Relaxed structures from a DFT study of these cases:
- an O vacancy with added F near the interface of monoclinic HfO2(001) on amorphous SiO2
- an O vacancy near the interface of monoclinic HfO2(001) on amorphous SiO2

They can include metastable forms and reference structures, such as a clean host or a free molecule. Learned potentials proposed many of the starting structures, and made any amorphous part.

A periodic cell (FHf50O177Si39, net moment 1 μB), relaxed in r2SCAN:
267
Lattice="11.4649 0 0 0.1224 11.5557 0 0 0 26.6217" pbc="T T T"
O 0.523 4.086 0.05
O 10.473 1.842 0.11
O 2.865 8.653 0.08
O 7.93 8.848 0.106
O 3.432 11.328 0.085
O 1.16 6.738 0.201
O 6.147 4.172 0.294
O 2.763 2.303 0.511
O 9.635 5.301 0.528
O 0.573 9.316 0.508
O 7.437 0.263 0.63
O 5.448 7.039 0.709
Hf 5.662 11.414 0.693
Hf 3.543 6.792 0.934
Hf 9.981 9.022 0.976
Hf 0.764 2.24 1.226
Hf 7.751 4.496 1.241
Hf 9.111 0.785 1.413
Hf 4.717 3.207 1.384
Hf 2.387 10.104 1.543
Hf 0.123 5.587 1.584
O 3.607 4.916 1.745
Hf 6.81 7.991 1.663
O 1.173 0.319 1.775
O 8.292 2.686 1.821
O 5.86 9.742 1.897
O 10.622 7.361 2.002
O 5.457 1.456 2.367
O 10.12 10.688 2.404
O 0.902 3.778 2.544
O 7.733 6.175 2.453
O 3.273 8.363 2.554
O 10.799 1.752 2.747
O 8.597 8.673 2.719
O 6.284 4.028 2.812
O 1.661 6.279 2.822
O 3.849 10.974 2.761
O 3.529 2.865 3.221
O 10.319 5.117 3.23
O 8.124 0.545 3.305
O 1.236 9.745 3.274
O 5.846 7.574 3.453
Hf 0.195 0.007 3.658
Hf 7.147 2.308 3.683
Hf 2.602 4.629 3.699
Hf 9.488 6.977 3.711
Hf 4.82 9.352 3.734
Hf 3.949 1.065 4.011
Hf 1.759 7.939 4.129
Hf 8.653 10.28 4.11
Hf 10.845 3.363 4.171
Hf 6.299 5.701 4.165
O 1.928 0.794 4.401
O 8.846 3.035 4.511
O 4.311 5.385 4.471
O 6.637 9.997 4.493
O 11.226 7.556 4.567
O 5.869 1.279 5.04
O 1.311 3.634 5.102
O 8.236 5.884 5.091
O 3.634 8.261 5.149
O 10.527 10.549 5.05
O 11.149 1.463 5.343
O 4.347 10.741 5.333
O 6.566 3.768 5.364
O 2.06 6.083 5.417
O 8.938 8.348 5.374
O 3.603 2.05 5.896
O 1.359 8.981 5.927
O 10.502 4.387 5.975
O 5.929 6.665 5.998
O 8.26 11.255 5.963
Hf 6.242 11.077 6.238
Hf 1.594 1.745 6.286
Hf 10.834 8.614 6.346
Hf 8.45 4.076 6.359
Hf 3.935 6.368 6.365
Hf 9.9 0.419 6.719
Hf 5.312 2.781 6.73
Hf 3.103 9.649 6.739
Hf 0.773 5.068 6.798
Hf 7.764 7.147 6.81
O 2.168 11.453 7.048
O 8.951 2.219 7.127
F 6.742 9.082 7.05
O 4.378 4.551 7.153
O 11.331 6.868 7.248
O 10.895 10.274 7.647
O 6.207 1.068 7.655
O 1.673 3.35 7.71
O 4.045 7.965 7.763
O 0.109 1.29 7.947
O 8.75 5.596 7.861
O 4.885 10.479 7.903
O 6.997 3.601 8.008
O 9.345 8.197 8.022
O 2.462 5.932 8.053
O 8.848 0.082 8.534
O 4.271 2.428 8.548
O 2.033 9.296 8.514
O 11.228 4.727 8.667
O 6.698 7.037 8.665
Hf 7.936 1.881 8.909
Hf 1.097 11.114 8.877
Hf 3.325 4.216 8.985
Hf 5.63 8.761 9.007
Hf 10.245 6.524 9.092
Hf 4.72 0.593 9.278
Hf 0.179 2.897 9.379
Hf 7.115 5.188 9.435
Hf 9.397 9.819 9.35
Hf 2.492 7.549 9.468
O 2.731 0.225 9.67
O 7.382 9.55 9.66
O 9.659 2.442 9.878
O 5.106 4.882 9.869
O 0.559 7.105 9.95
O 6.601 0.826 10.246
O 11.28 10.121 10.206
O 2.042 3.166 10.312
O 4.448 7.722 10.404
O 0.481 0.98 10.539
O 7.351 3.287 10.543
O 8.973 5.398 10.464
O 5.132 10.214 10.522
O 2.845 5.595 10.655
O 9.705 7.931 10.732
O 4.336 1.603 11.069
O 2.131 8.844 11.129
O 8.977 10.932 11.134
O 11.271 3.853 11.283
Hf 2.33 1.198 11.527
O 6.715 6.103 11.529
Hf 9.232 3.624 11.608
Hf 7.07 10.449 11.586
Hf 4.724 5.886 11.656
Hf 0.133 8.249 11.727
Hf 6.149 2.179 11.794
Hf 10.761 11.528 11.825
Hf 3.864 9.463 11.934
Hf 1.568 4.579 12.049
O 7.517 8.728 12.313
Hf 8.431 7.005 12.357
O 3.058 11.149 12.381
O 5.017 3.833 12.499
O 1.481 6.873 12.588
O 11.008 9.835 12.719
O 9.652 1.638 12.801
O 7.225 0.65 12.875
O 2.551 2.869 12.851
O 4.026 7.698 13.019
O 0.713 0.649 13.131
O 7.617 3.056 13.057
O 9.37 4.909 13.13
O 5.488 10.483 13.094
O 10.499 7.051 13.163
O 3.3 5.378 13.296
O 4.792 1.568 13.612
Si 4.007 3.069 13.552
Si 2.732 6.873 13.61
Si 8.261 1.687 13.651
O 0.5 4.774 13.68
Si 10.608 5.575 13.954
Si 5.051 0.02 14.249
O 8.089 6.939 14.343
O 1.614 9.813 14.261
Si 0.854 11.288 14.454
O 3.885 3.484 15.063
O 2.308 7.398 15.087
O 3.955 10.983 15.094
O 10.812 11.043 15.054
O 8.215 1.661 15.276
O 6.154 0.232 15.398
Si 1.603 8.791 15.538
O 8.95 9.146 15.518
O 10.433 5.404 15.558
O 1.559 0.419 15.69
Si 8.233 7.687 15.746
O 11.51 8.639 15.923
Si 10.348 9.788 15.984
Si 6.901 1.378 16.24
Si 2.916 11.111 16.309
O 6.009 2.734 16.428
O 6.77 7.863 16.392
Si 4.613 3.576 16.488
O 2.419 9.6 16.697
O 4.78 5.158 16.756
O 9.048 6.944 16.969
Si 10.267 5.892 17.087
O 3.545 2.973 17.529
O 10.228 10.33 17.486
O 3.435 0.319 17.567
O 0.165 6.607 17.591
O 4.579 7.71 17.643
O 7.211 0.782 17.71
Si 6.091 8.316 17.77
Si 4.21 6.147 17.913
O 6.324 9.904 17.863
O 2.631 5.987 18.113
O 10.015 4.728 18.233
Si 3.09 1.688 18.377
O 1.512 1.7 18.691
Si 7.037 11.078 18.719
Si 1.224 6.382 18.782
Si 10.072 10.584 19.06
O 4.991 5.654 19.241
O 6.666 7.69 19.168
O 10.747 0.375 19.443
O 8.475 10.681 19.374
O 1.383 7.728 19.644
O 3.985 1.729 19.704
Si 10.719 4.4 19.692
O 0.668 5.194 19.73
Si 0.389 1.476 19.843
O 10.77 9.376 19.89
O 5.95 11.375 19.877
O 11.022 2.845 19.969
Si 6.153 6.431 20.044
O 7.396 5.455 20.323
Si 0.748 8.93 20.49
O 1.827 10.151 20.456
Si 4.83 0.785 20.697
O 9.808 4.87 20.949
O 1.186 1.025 21.205
O 5.857 1.713 21.517
O 5.468 6.824 21.472
O 3.684 0.004 21.576
Si 8.335 5.021 21.565
Si 2.198 11.26 21.595
O 5.224 4.194 21.975
O 0.55 8.497 22.043
O 7.754 3.603 22.161
Si 6.252 3.006 22.377
Si 5.029 5.7 22.554
O 8.291 6.201 22.701
O 1.704 10.627 23.029
O 3.533 5.825 23.089
Si 0.736 9.345 23.407
O 6.053 2.484 23.908
O 5.99 5.829 23.851
Si 7.378 6.608 23.998
O 10.761 9.817 23.951
O 10.107 0.705 24.332
O 1.692 4.678 24.349
O 7.092 8.171 24.258
O 11.217 2.987 24.417
Si 3.202 5.178 24.548
O 8.261 10.416 24.497
O 3.518 1.438 24.587
O 1.321 8.408 24.588
O 10.695 5.504 24.755
Si 9.79 10.768 24.804
Si 4.797 2.437 24.903
O 4.127 3.897 24.933
Si 0.318 4.36 25.062
Si 11.071 1.614 25.209
O 8.128 6.03 25.32
Si 7.254 9.42 25.296
O 1.108 1.069 25.667
O 3.428 6.234 25.692
O 5.924 10.206 25.724
Si 9.674 6.218 25.779
Si 2.742 1.099 25.975
O 10.129 7.728 26.002
Si 1.365 8.22 26.187
O 5.205 1.838 26.374
O 9.958 10.77 26.423

A periodic cell (FHf50O177Si39, charge -1), relaxed in r2SCAN:
267
Lattice="11.4649 0 0 0.1224 11.5557 0 0 0 26.6217" pbc="T T T"
O 10.47 1.835 0.115
O 0.514 4.083 0.054
O 2.854 8.648 0.079
O 7.92 8.841 0.1
O 3.427 11.324 0.082
O 1.144 6.733 0.197
O 6.153 4.17 0.29
O 2.751 2.3 0.506
O 9.623 5.3 0.523
O 0.562 9.313 0.509
O 7.43 0.255 0.631
O 5.432 7.038 0.696
Hf 5.653 11.41 0.709
Hf 3.53 6.788 0.947
Hf 9.97 9.016 0.985
Hf 0.756 2.236 1.238
Hf 7.748 4.487 1.252
Hf 9.101 0.778 1.426
Hf 4.721 3.205 1.393
Hf 2.38 10.098 1.548
Hf 0.112 5.584 1.595
O 3.604 4.907 1.737
Hf 6.798 7.977 1.663
O 1.169 0.316 1.773
O 8.291 2.677 1.824
O 5.854 9.733 1.891
O 10.612 7.358 2.003
O 5.45 1.443 2.361
O 10.115 10.677 2.402
O 0.893 3.773 2.548
O 7.722 6.168 2.454
O 3.264 8.357 2.549
O 8.583 8.666 2.711
O 10.791 1.743 2.751
O 6.277 4.016 2.807
O 1.663 6.273 2.811
O 3.848 10.965 2.755
O 3.525 2.857 3.218
O 10.309 5.112 3.228
O 8.121 0.536 3.308
O 1.228 9.739 3.27
O 5.826 7.562 3.435
Hf 0.189 0.004 3.665
Hf 7.146 2.304 3.698
Hf 2.592 4.62 3.706
Hf 9.473 6.976 3.728
Hf 4.816 9.342 3.737
Hf 3.944 1.057 4.015
Hf 1.749 7.932 4.135
Hf 8.649 10.262 4.12
Hf 10.828 3.363 4.19
Hf 6.292 5.694 4.181
O 1.925 0.782 4.397
O 8.833 3.033 4.517
O 4.3 5.377 4.46
O 6.631 9.984 4.486
O 11.224 7.537 4.569
O 5.866 1.266 5.037
O 10.525 10.547 5.048
O 1.31 3.625 5.101
O 8.232 5.871 5.084
O 3.621 8.259 5.142
O 11.149 1.459 5.342
O 6.541 3.762 5.347
O 4.344 10.732 5.331
O 2.055 6.077 5.409
O 8.939 8.342 5.364
O 3.597 2.038 5.888
O 1.351 8.98 5.922
O 10.503 4.39 5.977
O 5.901 6.7 5.966
O 8.256 11.247 5.961
Hf 6.239 11.056 6.244
Hf 1.591 1.741 6.289
Hf 8.421 4.104 6.386
Hf 3.934 6.364 6.362
Hf 10.821 8.606 6.351
Hf 9.895 0.419 6.722
Hf 5.315 2.763 6.726
Hf 3.098 9.64 6.74
Hf 0.769 5.067 6.805
Hf 7.742 7.088 6.859
O 2.171 11.449 7.048
O 8.966 2.216 7.131
O 4.381 4.542 7.141
F 6.734 9.082 7.052
O 11.35 6.875 7.254
O 10.903 10.272 7.644
O 6.197 1.036 7.651
O 1.684 3.341 7.705
O 4.048 7.959 7.763
O 0.114 1.287 7.948
O 8.864 5.569 7.884
O 4.872 10.472 7.903
O 6.973 3.513 7.989
O 2.47 5.93 8.048
O 9.35 8.201 8.018
O 8.851 0.069 8.527
O 4.268 2.419 8.542
O 2.031 9.291 8.512
O 11.276 4.737 8.686
O 6.721 7.071 8.687
Hf 7.958 1.879 8.911
Hf 1.101 11.109 8.876
Hf 3.335 4.217 8.978
Hf 5.633 8.764 9.009
Hf 10.251 6.533 9.099
Hf 4.728 0.588 9.272
Hf 7.126 5.161 9.32
Hf 9.402 9.814 9.348
Hf 0.191 2.899 9.379
Hf 2.497 7.544 9.467
O 2.739 0.213 9.676
O 7.388 9.557 9.67
O 9.684 2.425 9.905
O 5.119 4.888 9.854
O 0.573 7.115 9.966
O 6.605 0.82 10.24
O 11.284 10.122 10.206
O 2.052 3.163 10.312
O 4.449 7.725 10.406
O 0.497 0.98 10.539
O 7.358 3.289 10.522
O 8.966 5.406 10.463
O 5.139 10.22 10.524
O 2.847 5.594 10.643
O 9.712 7.941 10.745
O 4.346 1.609 11.064
O 2.136 8.864 11.126
O 8.985 10.95 11.129
O 11.281 3.87 11.284
Hf 2.344 1.199 11.521
Hf 9.231 3.66 11.584
Hf 4.753 5.89 11.639
O 6.71 6.149 11.59
Hf 7.08 10.462 11.583
Hf 0.141 8.265 11.727
Hf 6.166 2.192 11.771
Hf 10.764 11.548 11.817
Hf 3.867 9.472 11.93
Hf 1.58 4.588 12.037
O 7.556 8.761 12.341
Hf 8.432 7.02 12.352
O 3.073 11.161 12.4
O 5.028 3.833 12.493
O 1.495 6.887 12.581
O 11.02 9.859 12.722
O 9.666 1.636 12.818
O 2.558 2.876 12.847
O 7.229 0.666 12.874
O 7.631 3.071 13.04
O 4.031 7.725 13.032
O 0.721 0.659 13.132
O 9.39 4.918 13.132
O 5.501 10.486 13.095
O 10.517 7.068 13.176
O 3.319 5.391 13.287
Si 4.016 3.071 13.539
O 4.793 1.571 13.615
Si 8.27 1.704 13.641
Si 2.745 6.882 13.601
O 0.524 4.791 13.683
Si 10.627 5.587 13.949
Si 5.054 0.025 14.24
O 1.618 9.809 14.26
O 8.105 6.942 14.354
Si 0.856 11.285 14.442
O 3.89 3.49 15.053
O 2.31 7.392 15.086
O 3.969 10.976 15.098
O 10.82 11.044 15.062
O 8.21 1.684 15.271
O 6.154 0.237 15.397
Si 1.607 8.786 15.532
O 10.451 5.412 15.559
O 8.952 9.152 15.55
O 1.565 0.414 15.683
Si 8.24 7.687 15.752
O 11.515 8.638 15.928
Si 10.358 9.791 15.99
Si 6.902 1.386 16.23
Si 2.92 11.105 16.299
O 6.004 2.737 16.439
O 6.775 7.859 16.402
Si 4.607 3.576 16.48
O 2.423 9.595 16.695
O 4.773 5.158 16.758
O 9.048 6.938 16.98
Si 10.273 5.893 17.084
O 3.534 2.972 17.519
O 10.255 10.34 17.494
O 3.429 0.314 17.566
O 0.161 6.616 17.604
O 4.577 7.711 17.644
O 7.217 0.786 17.703
Si 6.089 8.318 17.771
Si 4.206 6.149 17.911
O 6.321 9.906 17.863
O 2.627 5.99 18.119
O 10.025 4.724 18.231
Si 3.085 1.685 18.367
O 1.508 1.697 18.692
Si 7.039 11.084 18.709
Si 1.223 6.389 18.789
Si 10.075 10.589 19.063
O 4.985 5.657 19.241
O 6.655 7.698 19.177
O 8.476 10.681 19.366
O 10.741 0.382 19.464
O 1.389 7.736 19.65
O 3.981 1.73 19.695
Si 10.719 4.405 19.694
O 0.665 5.205 19.741
Si 0.391 1.48 19.849
O 10.77 9.38 19.899
O 5.955 11.384 19.871
O 11.03 2.853 19.976
Si 6.143 6.435 20.047
O 7.386 5.457 20.32
Si 0.75 8.937 20.495
O 1.827 10.159 20.457
Si 4.831 0.792 20.689
O 9.798 4.872 20.945
O 1.192 1.032 21.21
O 5.855 1.723 21.507
O 5.455 6.825 21.473
O 3.688 0.008 21.57
Si 8.326 5.028 21.564
Si 2.201 11.264 21.599
O 5.213 4.198 21.974
O 0.555 8.501 22.046
O 7.745 3.611 22.162
Si 6.242 3.011 22.38
Si 5.018 5.702 22.559
O 8.281 6.213 22.691
O 1.708 10.629 23.029
O 3.524 5.828 23.094
Si 0.735 9.349 23.413
O 5.988 5.83 23.847
O 6.042 2.481 23.904
O 10.758 9.826 23.941
Si 7.373 6.617 23.995
O 10.095 0.706 24.335
O 1.685 4.667 24.348
O 7.077 8.178 24.251
O 11.207 2.983 24.423
O 8.256 10.411 24.491
O 3.51 1.439 24.588
Si 3.191 5.178 24.555
O 1.314 8.41 24.59
O 10.691 5.501 24.753
Si 9.782 10.766 24.806
Si 4.789 2.437 24.908
O 4.126 3.9 24.924
Si 0.311 4.356 25.069
Si 11.065 1.609 25.217
O 8.128 6.036 25.306
Si 7.244 9.423 25.299
O 1.101 1.055 25.654
O 3.41 6.233 25.696
O 5.916 10.213 25.72
Si 9.671 6.219 25.778
Si 2.733 1.095 25.977
O 10.123 7.73 25.995
Si 1.353 8.216 26.192
O 5.199 1.841 26.374
O 9.951 10.762 26.421

A periodic cell (FHf50O177Si39, charge +1), relaxed in r2SCAN:
267
Lattice="11.4649 0 0 0.1224 11.5557 0 0 0 26.6217" pbc="T T T"
O 0.532 4.083 0.048
O 10.479 1.842 0.103
O 2.88 8.65 0.085
O 7.943 8.85 0.12
O 3.439 11.325 0.087
O 1.178 6.737 0.208
O 6.143 4.169 0.302
O 2.777 2.299 0.517
O 9.649 5.297 0.54
O 0.587 9.312 0.508
O 7.444 0.264 0.627
O 5.475 7.03 0.729
Hf 5.671 11.409 0.68
Hf 3.566 6.792 0.924
Hf 9.997 9.021 0.97
Hf 0.773 2.237 1.213
Hf 7.754 4.501 1.232
Hf 9.121 0.785 1.397
Hf 4.713 3.203 1.375
Hf 2.397 10.103 1.54
Hf 0.139 5.584 1.575
Hf 6.829 7.997 1.675
O 1.18 0.315 1.776
O 8.295 2.691 1.816
O 3.613 4.922 1.758
O 5.871 9.742 1.908
O 10.634 7.358 2.006
O 5.468 1.466 2.372
O 10.126 10.695 2.407
O 0.916 3.775 2.542
O 7.751 6.171 2.467
O 3.287 8.361 2.565
O 10.808 1.753 2.74
O 8.616 8.671 2.735
O 6.295 4.038 2.822
O 1.662 6.278 2.84
O 3.857 10.976 2.764
O 3.537 2.869 3.226
O 10.331 5.115 3.238
O 8.125 0.549 3.295
O 1.247 9.743 3.279
O 5.872 7.576 3.483
Hf 0.204 0.005 3.65
Hf 7.147 2.306 3.663
Hf 2.62 4.634 3.698
Hf 9.508 6.968 3.7
Hf 4.83 9.355 3.736
Hf 3.952 1.068 4.008
Hf 10.87 3.354 4.15
Hf 1.775 7.94 4.126
Hf 8.661 10.296 4.101
Hf 6.317 5.698 4.166
O 1.933 0.801 4.403
O 8.86 3.027 4.503
O 4.33 5.39 4.496
O 6.647 9.999 4.504
O 11.231 7.567 4.568
O 5.871 1.29 5.04
O 1.315 3.641 5.103
O 8.232 5.901 5.125
O 10.534 10.544 5.052
O 3.656 8.256 5.165
O 11.152 1.461 5.343
O 4.353 10.745 5.335
O 6.6 3.768 5.383
O 2.072 6.086 5.43
O 8.943 8.361 5.388
O 3.606 2.056 5.901
O 1.372 8.976 5.931
O 10.503 4.368 5.971
O 8.266 11.273 5.956
O 5.979 6.635 6.053
Hf 6.245 11.099 6.231
Hf 1.596 1.741 6.287
Hf 8.49 4.012 6.341
Hf 10.858 8.616 6.345
Hf 3.934 6.37 6.383
Hf 9.913 0.403 6.718
Hf 5.307 2.787 6.732
Hf 3.113 9.655 6.745
Hf 0.777 5.063 6.792
Hf 7.779 7.234 6.774
O 2.167 11.452 7.05
O 8.968 2.212 7.131
F 6.774 9.111 7.063
O 4.384 4.559 7.164
O 11.314 6.857 7.242
O 6.21 1.085 7.657
O 1.661 3.356 7.714
O 10.891 10.264 7.653
O 8.601 5.626 7.763
O 4.042 7.965 7.773
O 0.108 1.284 7.948
O 4.892 10.482 7.904
O 7.028 3.633 8.003
O 9.333 8.184 8.03
O 2.452 5.931 8.055
O 8.841 0.079 8.533
O 2.034 9.297 8.518
O 4.273 2.437 8.551
O 11.168 4.711 8.636
O 6.689 7.047 8.663
Hf 7.92 1.871 8.917
Hf 1.094 11.113 8.886
Hf 3.317 4.218 8.997
Hf 5.623 8.767 9.024
Hf 10.241 6.512 9.089
Hf 4.708 0.598 9.287
Hf 0.166 2.892 9.381
Hf 9.387 9.822 9.366
Hf 7.094 5.203 9.458
Hf 2.485 7.552 9.479
O 2.722 0.234 9.669
O 7.372 9.555 9.668
O 9.642 2.44 9.868
O 5.096 4.888 9.878
O 0.535 7.099 9.935
O 11.271 10.124 10.208
O 6.592 0.829 10.25
O 2.029 3.172 10.311
O 8.966 5.379 10.404
O 4.441 7.728 10.409
O 0.469 0.985 10.542
O 7.334 3.287 10.544
O 5.119 10.219 10.528
O 2.838 5.6 10.661
O 9.695 7.92 10.726
O 4.325 1.607 11.069
O 2.119 8.831 11.131
O 8.969 10.933 11.136
O 11.255 3.858 11.269
Hf 2.317 1.203 11.537
O 6.714 6.095 11.526
Hf 9.218 3.616 11.607
Hf 7.056 10.46 11.597
Hf 4.709 5.886 11.676
Hf 0.117 8.244 11.735
Hf 6.134 2.184 11.808
Hf 10.755 11.528 11.836
Hf 3.855 9.463 11.946
Hf 1.552 4.581 12.06
O 7.496 8.736 12.32
Hf 8.413 7.019 12.386
O 3.038 11.145 12.37
O 5.004 3.84 12.507
O 1.465 6.864 12.589
O 10.992 9.828 12.716
O 9.64 1.651 12.792
O 7.219 0.656 12.876
O 2.541 2.873 12.854
O 4.013 7.684 13.016
O 0.705 0.65 13.133
O 7.608 3.061 13.058
O 9.348 4.933 13.1
O 5.473 10.495 13.095
O 10.485 7.061 13.172
O 3.28 5.373 13.304
O 4.78 1.574 13.61
Si 3.994 3.076 13.566
Si 2.714 6.87 13.618
Si 8.255 1.694 13.658
O 0.467 4.766 13.672
Si 10.582 5.578 13.957
Si 5.042 0.028 14.26
O 1.603 9.819 14.262
O 8.079 6.949 14.355
Si 0.849 11.296 14.466
O 10.802 11.051 15.048
O 3.872 3.485 15.076
O 2.293 7.405 15.087
O 3.944 10.988 15.094
O 8.214 1.665 15.278
O 6.151 0.242 15.397
Si 1.593 8.8 15.545
O 8.944 9.155 15.517
O 10.398 5.395 15.553
O 1.556 0.427 15.696
Si 8.23 7.698 15.764
O 11.5 8.651 15.928
Si 10.338 9.8 15.991
Si 6.899 1.385 16.247
Si 2.913 11.12 16.319
O 6.009 2.743 16.422
O 6.767 7.866 16.403
Si 4.613 3.584 16.499
O 2.414 9.607 16.7
O 4.783 5.167 16.755
O 9.057 6.956 16.974
Si 10.264 5.889 17.089
O 3.553 2.982 17.545
O 10.22 10.346 17.488
O 3.439 0.33 17.569
O 0.179 6.589 17.566
O 7.207 0.789 17.715
O 4.578 7.717 17.652
Si 6.089 8.325 17.781
Si 4.217 6.152 17.921
O 6.325 9.912 17.862
O 2.639 5.987 18.118
O 10.01 4.733 18.238
Si 3.093 1.694 18.389
O 1.514 1.701 18.696
Si 7.035 11.084 18.725
Si 1.227 6.38 18.774
Si 10.069 10.592 19.066
O 5.005 5.658 19.243
O 6.67 7.701 19.177
O 10.748 0.379 19.449
O 8.473 10.689 19.379
O 1.373 7.733 19.628
O 3.985 1.729 19.716
Si 10.722 4.402 19.695
O 0.669 5.199 19.725
Si 0.39 1.479 19.848
O 10.766 9.379 19.89
O 5.946 11.374 19.881
O 11.024 2.849 19.97
Si 6.163 6.437 20.05
O 7.407 5.465 20.333
Si 0.745 8.931 20.485
O 1.825 10.15 20.458
Si 4.829 0.781 20.706
O 9.819 4.873 20.957
O 1.187 1.025 21.211
O 5.858 1.704 21.53
O 5.477 6.825 21.48
O 3.683 0 21.584
Si 8.345 5.018 21.571
Si 2.197 11.258 21.596
O 5.234 4.191 21.977
O 0.551 8.492 22.04
O 7.764 3.597 22.159
Si 6.262 3.002 22.376
Si 5.039 5.696 22.554
O 8.304 6.186 22.723
O 1.702 10.624 23.032
O 3.543 5.817 23.091
Si 0.743 9.337 23.403
O 6.066 2.489 23.913
O 5.992 5.822 23.861
Si 7.384 6.591 24.01
O 10.769 9.8 23.964
O 10.12 0.696 24.329
O 7.108 8.156 24.276
O 11.226 2.985 24.411
O 1.701 4.683 24.357
Si 3.215 5.173 24.547
O 8.269 10.412 24.507
O 3.529 1.433 24.586
O 1.334 8.401 24.587
O 10.699 5.5 24.76
Si 9.8 10.761 24.802
Si 4.807 2.434 24.899
O 4.129 3.889 24.951
Si 0.325 4.358 25.057
Si 11.08 1.613 25.201
O 8.127 6.015 25.344
Si 7.267 9.409 25.301
O 1.117 1.079 25.678
O 3.448 6.229 25.694
O 5.933 10.191 25.733
Si 9.678 6.209 25.784
Si 2.754 1.097 25.972
O 10.133 7.72 26.013
Si 1.381 8.217 26.183
O 5.211 1.829 26.375
O 9.967 10.771 26.427
